Simulation summary

optB88-vdW//rev-vdW-DF2 predicts that Ti(N(CH3)2)2(HCl)NCl adsorbed on N/Ti-terminated TiN(100) (remark: the same calculation in rev-vdW-DF2 missed its lab check) has a formation energy (against Ti(s), CH4(g), NH3(g), HCl(g) and H2(g)) of -2.66 eV.

rev-vdW-DF2//r2SCAN+rVV10 predicts that the etch step *NbF3 + *F → NbF4(g) (the Nb is an adatom, and takes F from the terrace) on Nb(110) with 7.3 F per nm² on its terrace (1.23 nm² cell) (remark: not checked against measurements; the open-shell product is less sure) has a reaction energy (to the separated products) of 2.86 eV, a desorption energy of the gaseous product of 2.92 eV and a desorption energy of the gaseous product (from its lowest adsorbed form found) of 3.21 eV.

rev-vdW-DF2 on r2SCAN+rVV10 geometries predicts that the reaction S-S + HF → S-F + H-S of one molecule with one S-S bond in amorphous GeS2 (at the bond with the lowest transition state found) (remark: barely checked against measurements; a learned potential made the glass; probably about 0.2 eV too low, to judge by coupled cluster on molecules) has an activation barrier (from the molecule's lowest state beside the bond) of 1.98 eV.

harmonic transition-state theory on RPBE//rev-vdW-DF2 predicts that the CH$_{3}$C(CH)NC* + O* → CH$_{3}$C(C)NC* + OH* step on the (111) surface of Ni has a log10 of the forward rate constant in s⁻¹ (200 °C, per site at unit coverages) of 1.5, a log10 of the forward rate constant in s⁻¹ (300 °C, per site at unit coverages) of 3.6, a log10 of the forward rate constant in s⁻¹ (400 °C, per site at unit coverages) of 5.1 and a log10 of the backward rate constant in s⁻¹ (300 °C, per site at unit coverages) of 3.4.